Computed values

Task: estimate the r2SCAN on r2SCAN+rVV10 geometries result for a surface Ti atom (bonded to 5 O, and to Cl of the adsorbate; 1.6 Å below the adsorbate-free surface's top heavy atom) beside intact adsorbed SiH2Cl2 on OH-terminated anatase TiO₂(001) (4.7 terminal OH nm⁻²) (coverage 0.78 × 10¹⁴ cm⁻²) (remark: the real surface's full reconstruction is left out; partly dissociated, with a bond stretched by over 18%).
Answer: ground-state q_Bader(Ti) 2.29 e and Q_Bader of Ti (final state, incl. core-hole charge) 2.08 e